Computed values

At the r²SCAN + Landauer transport level, the asymmetric 48.9° grain boundary (1 -4 0)/(-10 -2 7) (Σ51) in CsCl-type NiAl (remark: this method missed its lab check on pure metals' clean boundaries; a form of nearly equal energy has another resistance) shows a RA of 0.800 fΩ m², a mean reflection coefficient for electrons arriving from the (1 -4 0) grain of 43.5 %, a mean reflection coefficient for electrons arriving from the (-10 -2 7) grain of 46.0 % and a Landauer conductance per unit area of 0.5596 ×10¹⁵ S/m².

According to LAK + Landauer transport, the Σ27 (115)[1-10] symmetric tilt grain boundary in rock-salt TaC (remark: the same calculation in r2SCAN missed its lab check on pure metals' clean boundaries) has a RA of 1.96 fΩ m², a mean electron reflection probability of 66.7 % and a Landauer conductance per unit area of 0.3393 ×10¹⁵ S/m².

At the PBEsol + Landauer transport level, the Σ7 (21-30)[0001] symmetric tilt grain boundary in hcp Zr (remark: the same calculation in r2SCAN missed its lab check; a lower structure may exist; may depend on the cell's size) shows a RA of 2.26 fΩ m², a mean electron reflection probability of 53.7 % and a Landauer conductance per unit area of 0.2382 ×10¹⁵ S/m².

At the PBEsol + Landauer transport level, the Σ33 (554)[1-10] symmetric tilt grain boundary in bcc Nb (remark: the same calculation in r2SCAN missed its lab check) shows a RA of 0.516 fΩ m², a mean electron reflection probability of 49.4 % and a Landauer conductance per unit area of 0.9577 ×10¹⁵ S/m².

At the r²SCAN + Landauer transport level, the (431) twin boundary of C11b-structured MoSi2 (remark: this method missed its lab check on pure metals' clean boundaries; sensitive to the cell, as the crystal has few channels) shows a RA of 15.1 fΩ m², a mean electron reflection probability of 63.4 % and a Landauer conductance per unit area of 0.04194 ×10¹⁵ S/m².

At the PBEsol + Landauer transport level, the asymmetric 42° grain boundary (5 -1 2)/(2 -1 -1) in MnP-type RhSi (remark: the same calculation in r2SCAN missed its lab check on pure metals' clean boundaries; a lower structure may exist; may not be converged; sensitive to the cell, as the crystal has few channels) shows a RA of 7.57 fΩ m², a mean reflection coefficient for electrons arriving from the (5 -1 2) grain of 58.1 %, a mean reflection coefficient for electrons arriving from the (2 -1 -1) grain of 67.7 % and a Landauer conductance per unit area of 0.08316 ×10¹⁵ S/m².

According to PBEsol + Landauer transport, the Σ85 (13 1 0)[001] symmetric tilt grain boundary in bcc W (remark: the same calculation in r2SCAN missed its lab check) has a RA of 0.372 fΩ m², a mean electron reflection probability of 26.4 % and a Landauer conductance per unit area of 0.7082 ×10¹⁵ S/m².

At the PBEsol with spin–orbit coupling + Landauer transport level, the asymmetric 22.6° grain boundary (13 -11 3)/(7 13 -9) (Σ13) in fcc Ir (remark: the same calculation in r2SCAN missed its lab check) shows a RA of 0.586 fΩ m², a mean reflection coefficient for electrons arriving from the (13 -11 3) grain of 53.1 %, a mean reflection coefficient for electrons arriving from the (7 13 -9) grain of 52.1 % and a Landauer conductance per unit area of 0.8980 ×10¹⁵ S/m².

According to LAK + Landauer transport, the rock-salt TaC(001) / fcc Cu(111) junction (listed from the bottom up, matched at 5:9 surface cells, strained by up to 1%, each crystal's close-packed rows turned from the last one's by 16°) (remark: the same calculation in r2SCAN missed its lab check on sharp joins of pure metals; an idealized interface) has a RA of 1.36 fΩ m², a mean electron reflectivity (incidence from the lower TaC) of 54.6 %, an electron reflection coefficient R (mean), top Cu side incidence of 61.7 % and a Landauer conductance per unit area of 0.4264 ×10¹⁵ S/m².

At the LAK + Landauer transport level, the Σ83 (119)[1-10] symmetric tilt grain boundary in fluorite NiSi2 (remark: the same calculation in r2SCAN missed its lab check on pure metals' clean boundaries) shows a RA of 4.74 fΩ m², a mean electron reflection probability of 70.3 % and a Landauer conductance per unit area of 0.1483 ×10¹⁵ S/m².

According to r²SCAN + Landauer transport, the fcc Cu(111) / D022 Al3Ti(112) junction (listed from the bottom up, matched at 15:3 surface cells, strained by up to 2.2%, each crystal's close-packed rows turned from the last one's by 11°) (remark: this method missed its lab check on sharp joins of pure metals; an idealized interface; it has moments that may be an artifact) has a RA of 1.34 fΩ m², an average electron reflection coefficient, incident from the bottom Cu of 67.7 %, a R̄ for electrons incident from the upper Al3Ti of 29.0 % and a Landauer conductance per unit area of 0.3613 ×10¹⁵ S/m².

According to PBEsol + Landauer transport, the MnP-type PtSi(010) / 3 O atoms per nm² / MnP-type PtSi(010) junction (listed from the bottom up, close-packed rows parallel) (remark: the same calculation in r2SCAN missed its lab check on sharp joins of pure metals; an idealized interface; a lower structure may exist) has a RA of 2.33 fΩ m², a mean electron reflection probability of 50.1 % and a Landauer conductance per unit area of 0.2153 ×10¹⁵ S/m².

According to LAK + Landauer transport, Co substituting for Si at the asymmetric 61.9° grain boundary (1 -5 5)/(-7 -1 1) (Σ17) in fluorite CoSi2 (minimum-energy configuration among those tested, 1.98 antisite atoms/nm²) (remark: the same calculation in r2SCAN missed its lab check on pure metals' clean boundaries; may depend on the cell's size; without spin, though a magnetic state lies lower; may not be converged) has a RA of 3.15 fΩ m², a mean reflection coefficient for electrons arriving from the (1 -5 5) grain of 71.5 %, a mean reflection coefficient for electrons arriving from the (-7 -1 1) grain of 71.1 % and a Landauer conductance per unit area of 0.2266 ×10¹⁵ S/m².

At the PBEsol + Landauer transport level, the Σ5 (790)/(11 -3 0)[001] asymmetric tilt grain boundary in bcc Ta (remark: the same calculation in r2SCAN missed its lab check) shows a RA of 0.725 fΩ m², a mean reflection coefficient for electrons arriving from the (790) grain of 55.9 %, a mean reflection coefficient for electrons arriving from the (11 -3 0) grain of 57.1 % and a Landauer conductance per unit area of 0.7789 ×10¹⁵ S/m².

According to LAK + Landauer transport, the fcc Cu(111) / Pd3Si-terminated Fe2P-type Pd2Si(0001) junction (bottom-up sequence, lattice matching 7:1 (surface cells), largest strain 1.7%, in-plane rotation of close-packed rows 10° per successive crystal) (remark: the same calculation in r2SCAN missed its lab check on sharp joins of pure metals; an idealized interface) has a RA of 2.01 fΩ m², an average electron reflection coefficient, incident from the bottom Cu of 74.3 %, a R̄ for electrons incident from the upper Pd2Si of 41.2 % and a Landauer conductance per unit area of 0.2875 ×10¹⁵ S/m².

At the LAK + Landauer transport level, the Σ27 (115)[1-10] symmetric tilt grain boundary in L12 Al3Sc (remark: the same calculation in r2SCAN missed its lab check on pure metals' clean boundaries) shows a RA of 1.24 fΩ m², a mean electron reflection probability of 41.6 % and a Landauer conductance per unit area of 0.3366 ×10¹⁵ S/m².

At the LAK + Landauer transport level, the hcp Ti(0001)–hcp Ru(0001) contact (lowest in energy among 3 small supercells, in bottom-up order, commensurate at 13:16 surface cells, at most 1.1% strain, 14° relative rotation of close-packed rows, roughly 25% of atoms randomly interchanged between the two interfacial monolayers) (remark: the same calculation in r2SCAN missed its lab check on sharp joins of pure metals; the mixing is imposed, and needn't be stable; may not be converged) shows a RA of 2.00 fΩ m², an average electron reflection coefficient, incident from the bottom Ti of 49.2 %, an electron reflection coefficient R (mean), top Ru side incidence of 80.9 % and a Landauer conductance per unit area of 0.3248 ×10¹⁵ S/m².

At the LAK + Landauer transport level, the bcc W(110) / C11b MoSi2(110) junction (bottom-up sequence, lattice matching 10:4 (surface cells), largest strain 0.6%, in-plane rotation of close-packed rows 4° per successive crystal) (remark: the same calculation in r2SCAN missed its lab check on sharp joins of pure metals; an idealized interface; sensitive to the cell, as the crystal has few channels) shows a RA of 14.0 fΩ m², an average electron reflection coefficient, incident from the bottom W of 92.6 %, a R̄ for electrons incident from the upper MoSi2 of 51.2 % and a Landauer conductance per unit area of 0.05135 ×10¹⁵ S/m².

At the PBEsol + Landauer transport level, the bcc Mo(110) / 4 atomic planes of bcc Ta(110) / bcc W(110) junction (listed bottom to top, strain ≤ 2.7%, close-packed rows parallel) (remark: the same calculation in r2SCAN missed its lab check on sharp joins of pure metals; an idealized interface) shows a RA of 1.25 fΩ m², an average electron reflection coefficient, incident from the bottom Mo of 61.9 %, an electron reflection coefficient R (mean), top W side incidence of 49.4 % and a Landauer conductance per unit area of 0.4448 ×10¹⁵ S/m².

According to r²SCAN + Landauer transport, the bcc tungsten (110) junction with an approximately 10 Å thick melt-quenched Ta3SiN2 film at the interface (ground state among 3 small samples only, first-named layer at the bottom, close-packed rows parallel across the stack) (remark: this method missed its lab check on sharp joins of pure metals; a learned potential made the glass) has a RA of 4.25 fΩ m², a mean electron reflection probability of 77.3 % and a Landauer conductance per unit area of 0.1818 ×10¹⁵ S/m².

According to PBEsol with spin–orbit coupling + Landauer transport, the bcc Mo(110) / 7.1 C atoms per nm² / bcc W(110) junction (listed bottom to top, strain ≤ 0.3%, close-packed rows parallel) (remark: the same calculation in r2SCAN missed its lab check on sharp joins of pure metals; an idealized interface; a lower structure may exist) has a RA of 1.06 fΩ m², an average electron reflection coefficient, incident from the bottom Mo of 60.3 %, an electron reflection coefficient R (mean), top W side incidence of 38.2 % and a Landauer conductance per unit area of 0.4655 ×10¹⁵ S/m².

According to r²SCAN + Landauer transport, the Σ51 (117)[1-10] symmetric tilt grain boundary in fcc Rh (remark: this method missed its lab check) has a RA of 0.401 fΩ m², a mean electron reflection probability of 48.7 % and a Landauer conductance per unit area of 1.216 ×10¹⁵ S/m².

According to LAK + Landauer transport, the bcc Mo(110) / 3.6 O atoms per nm² / bcc Mo(110) junction (listed from the bottom up, close-packed rows parallel) (remark: the same calculation in r2SCAN missed its lab check on sharp joins of pure metals; an idealized interface) has a RA of 0.405 fΩ m², a mean electron reflection probability of 31.2 % and a Landauer conductance per unit area of 0.7687 ×10¹⁵ S/m².

At the PBEsol + Landauer transport level, the interface of fcc Cu(111) with overlying CsCl-type ScAl(110) (bottom-up sequence, lattice matching 20:7 (surface cells), largest strain 0.9%, in-plane rotation of close-packed rows 6° per successive crystal) (remark: the same calculation in r2SCAN missed its lab check on sharp joins of pure metals; an idealized interface) shows a RA of 2.72 fΩ m², an average electron reflection coefficient, incident from the bottom Cu of 79.8 %, a R̄ for electrons incident from the upper ScAl of 42.0 % and a Landauer conductance per unit area of 0.2240 ×10¹⁵ S/m².

At the r²SCAN + Landauer transport level, the bcc Ta(110) / bcc Mo(110) junction (listed from the bottom up, strained by up to 2.4%, close-packed rows parallel) (remark: this method missed its lab check; an idealized interface) shows a RA of 0.685 fΩ m², an average electron reflection coefficient, incident from the bottom Ta of 59.4 %, an electron reflection coefficient R (mean), top Mo side incidence of 36.9 % and a Landauer conductance per unit area of 0.7038 ×10¹⁵ S/m².

At the PBEsol with spin–orbit coupling + Landauer transport level, the MnP-type PtSi(010) / 4 atomic planes of hcp Ru(0001) / MnP-type PtSi(010) junction (written from the bottom layer up, lattice-matched with 3:16:3 surface cells, strains up to 3.1%, close-packed rows misoriented by 8° at the lower interface and 8° at the upper) (remark: the same calculation in r2SCAN missed its lab check on sharp joins of pure metals; an idealized interface; a lower structure may exist) shows a RA of 4.04 fΩ m², a mean electron reflection probability of 61.6 % and a Landauer conductance per unit area of 0.1525 ×10¹⁵ S/m².

At the LAK + Landauer transport level, the C40 TaSi2(0001) / 4 atomic planes of hcp Ru(0001) / C40 TaSi2(0001) junction (layers bottom-up, 1:3:1 surface cells, max. strain 1.3%, close-packed directions parallel) (remark: the same calculation in r2SCAN missed its lab check on sharp joins of pure metals; an idealized interface; a lower structure may exist) shows a RA of 4.75 fΩ m², a mean electron reflection probability of 61.6 % and a Landauer conductance per unit area of 0.1297 ×10¹⁵ S/m².

At the LAK + Landauer transport level, the bcc Mo(110) / FeB-type TiSi(010) junction (bottom-up sequence, lattice matching 14:3 (surface cells), largest strain 1.6%, in-plane rotation of close-packed rows 1° per successive crystal) (remark: the same calculation in r2SCAN missed its lab check on sharp joins of pure metals; an idealized interface; a lower structure may exist) shows a RA of 5.29 fΩ m², an average electron reflection coefficient, incident from the bottom Mo of 88.6 %, a R̄ for electrons incident from the upper TiSi of 47.2 % and a Landauer conductance per unit area of 0.1284 ×10¹⁵ S/m².

According to LAK + Landauer transport, the Σ3 asymmetric tilt grain boundary with (441) and (225) boundary planes about the [1-10] axis in CsCl-type RuAl (remark: the same calculation in r2SCAN missed its lab check on pure metals' clean boundaries) has a RA of 1.58 fΩ m², a mean reflection coefficient for electrons arriving from the (441) grain of 68.3 %, a mean reflection coefficient for electrons arriving from the (225) grain of 67.9 % and a Landauer conductance per unit area of 0.4319 ×10¹⁵ S/m².

At the PBEsol + Landauer transport level, the Σ3 (110) twist grain boundary in CsCl-type IrAl (remark: the same calculation in r2SCAN missed its lab check on pure metals' clean boundaries) shows a RA of 8.97 fΩ m², a mean electron reflection probability of 74.4 % and a Landauer conductance per unit area of 0.08292 ×10¹⁵ S/m².

At the PBEsol + Landauer transport level, the rock-salt TiC(001) / fcc Rh(111) junction (listed from the bottom up, matched at 10:15 surface cells, strained by up to 1%, each crystal's close-packed rows turned from the last one's by 4°) (remark: the same calculation in r2SCAN missed its lab check on sharp joins of pure metals; an idealized interface) shows a RA of 3.58 fΩ m², a mean electron reflectivity (incidence from the lower TiC) of 39.9 %, an electron reflection coefficient R (mean), top Rh side incidence of 91.7 % and a Landauer conductance per unit area of 0.1837 ×10¹⁵ S/m².

At the PBEsol + Landauer transport level, the fcc Cu(111) / 7 atomic planes of hcp Ru(0001) / fcc Cu(111) junction (listed from the bottom up, matched at 13:12:13 surface cells, strained by up to 1.8%, each crystal's close-packed rows turned from the last one's by 16° then 16°, the two leads aligned) (remark: the same calculation in r2SCAN missed its lab check on sharp joins of pure metals; an idealized interface) shows a RA of 1.86 fΩ m², a mean electron reflection probability of 67.4 % and a Landauer conductance per unit area of 0.3621 ×10¹⁵ S/m².